Computed values

Formula  Theory  Remark  Energy barrier for the surface reaction from the adsorbed initial state [eV]  Transition-state energy relative to the gas-phase reactant [eV]
the reaction Al(Cp)* → Al* + (Cp)* on Al-terminated RuAl(100)  optB88-vdW//rev-vdW-DF2  the same calculation in rev-vdW-DF2 missed its lab check; DFT didn't follow the whole path  0.31  -0.60
CH2CCHCCH* dissociation into CH2CCHC* and CH* on the Al-terminated θ-CuAl2(001) surface  r²SCAN+rVV10//rev-vdW-DF2  the same calculation in rev-vdW-DF2 missed its lab check  0.94  -2.72